{"compound": "SrCa2PbTe2Se2", "space_group": "P2/m", "method": "r2SCAN50+SOC", "remark": "doubtful: it includes the strain energy of another functional's geometry", "energy of mixing from SrCa2PbTe4 and SrCa2PbSe4 in the P2/m structure [meV/atom]": 56.83}